Calculated properties

According to BLYP, the Au₂PtMg₃(101) surface (space group P4/mmm) (9.1 Å film) has an electron work function of 3.2 eV.

According to r2SCAN, the (11-20) surface of CoPt2Cu (space group R3m) (8.0 Å film) has a magnetic moment of 0.7 μB per atom.

According to PBEsol, SnGe₃CSi₇ (space group Cm) has a ρ of 3.836 g/cc, an average nearest-neighbor distance of 2.239 Å, a lattice parameter along the a axis of 14.18 Å, a b of 3.787 Å, a c-axis lattice parameter of 9.173 Å and a lattice angle β of the conventional cell of 106.5 deg.

At the AM05 level, the (110) surface of TiCoNiCu (space group P4mm) (4.2 Å film) shows an electron work function of 4.1 eV.

At the PBEsol level, the (11-20) surface of MoSiC2 (space group R3m) (7.7 Å film) shows an electron work function of 4.7 eV.

According to PBEsol, neutral palladium on the antimony site (4-fold site) in AgPd₄Ca₂Sb₃ (space group P-4m2) (30-atom cell) has a N(E) within ~0.4 eV of E_F of 0.480 states/eV per atom.

At the HSE06 level, RhKSe₂ (space group R3m) shows a computed E_g of 1.8 eV.

According to vdW-DF2, In substituting for Sn in Cs2SnCl3Br (space group I4mm) (1 in 5) (remark: doubtful) has a net spin magnetization integrated over the cell of 0.000 Bohr magnetons and a maximum local spin moment of 0.000 Bohr magnetons.

At the HSE06 level, RaO (space group Fm-3m) shows an E_form of -2.4 eV per atom.

According to PET-OMAD-S (machine-learned potential), WNb₃Hf₄C₆ (space group P1) has a VRH shear modulus G of 149.2 GPa, a Young's modulus E in the Hill approximation of 363.3 GPa, a Γ-point frequency of the computational cell's topmost phonon branch of 682.9 cm^-1, a ΔE_mix vs. C2/m Hf₂W₂C₃ and C2/m Hf₂Nb₂C₃ of -5.150 meV per atom, a ν_H of 0.217 and an isotropic aggregate V_P of 6.012 km s⁻¹.

At the optB86b-vdW level, AlWO₄ (space group Cmmm) shows a N(E) within ~0.2 eV of E_F of 0.207 states/eV per atom.

According to PET-OMAD-S (machine-learned potential), the (010) surface of Ga4Se3Te3 (space group Cm) (4.0 Å film) has a surface energy γ of 0.3 J m-2.

According to PBEsol, potassium substituting for barium in cubic perovskite MoBaO₃ (1 in 8) (remark: doubtful) has a N(E) within ~0.4 eV of E_F of 0.350 states/eV per atom.

At the HSEsol level, IrNaRb₂Cl₆ (space group P-3m1) shows a computed min. direct gap of 3.692 eV.

At the LDA level, 2H-niobium(IV) selenide shows a N(E) within ~0.4 eV of E_F of 0.743 states/eV per atom.

At the r2SCAN level, the Y₅CN₄(11-20) surface (space group R-3m) (6.9 Å film) shows an electron work function of 2.7 eV.

According to HSE06, the (110) surface of MgScPtAu (space group F-43m) (6.9 Å film) has an electron work function of 3.9 eV.

At the PBEsol level, a cobalt substitutional in fcc iridium (3.7% Co) shows a spin polarization around the Fermi energy of 2.71 %.

At the PBEsol level, InSc₆S₄ (space group P2₁/m) shows a N(E) within ~0.4 eV of E_F of 0.560 states/eV per atom.

At the r2SCAN level, the (11-20) surface of Zr4InC2S (space group P-6m2) (8.4 Å film) shows an average nearest-neighbor distance of 2.375 Å, a separation of the film's two opposite outermost atomic planes of 7.274 Å and a smallest interatomic separation of 2.172 Å.

According to HSE06, PdBa₂Se (space group R-3m) has an E_form of -1.4 eV per atom.

At the HSE06 level, SnCuAg₂ (space group P4/mmm) shows a N(E) within ~0.4 eV of E_F of 0.262 states/eV per atom.

At the HSE06 level, La4Al3GaO12 (space group P-1) shows a Γ-point frequency of the computational cell's topmost phonon branch of 762.8 cm^-1.

At the rVV10 level, a nanosheet of AgSeO₃ (space group P2₁/m) (2 layers) shows a N(E) within ~0.2 eV of E_F of 0.667 states/eV per atom.